Calculated properties

HISS run on O interstitial near the SiO2/Si3N4 interface, d = 2.9 Å from interface 1 into a-Si3N4, bonding: 2 Si (q = +1), 2 Si (q = -2) (remark: one site in one model; a metastable level in HSE06; includes a wider rearrangement of the stack; not converged with the cell's size; the same calculation in HSE06 missed its lab check) finished: 0/-1 CTL referenced to the VBM of amorphous Si3N4 = 3.78 eV, -1/-2 CTL referenced to the VBM of amorphous Si3N4 = 3.37 eV